{"formula": "interstitial C atom close to the interface between SiO2 and 4H-SiC(11-20)", "case": "0.9 Å into the amorphous SiO2 from interface 1, bonded to 1 C + 1 O at charge +2, bonded to 1 O at charge -2", "xc": "DFT-HSE06", "remark": "one site in one model; shallow levels aren't counted; includes a wider rearrangement of the stack; the defect moves or rebonds away from this site", "stable charge state q at EF = EV (4H-SiC) [e]": 2, "equilibrium defect charge with EF aligned to the bottom of the conduction band of 4H-SiC [e]": 0.00}